DFT results

antiparallel bilayer of H-WTe2 midway between AbA BaB and AbA CbC stacking, sites labeled bottom to top, uppercase for anions and lowercase for cations by optB86b-vdW (remark: not checked against measurements; sensitive to the choice of valence shells) => energy relative to AbA BaB stacking 42.40 meV per unit cell, interlayer spacing between the facing atomic planes 3.641 Å